Simulation summary

With LDA on r²SCAN+rVV10 geometries, we obtain for a free-standing (001) film of 6 cation layers cut from θ (C2/m) Al2O3 (indexed on a 11.8 × 2.9 × 5.6 Å cell, bare) (remark: not checked against measurements) an energy of the crystal that it was cut from relative to the bulk α (corundum, R-3c) phase of 127.8 meV per cation.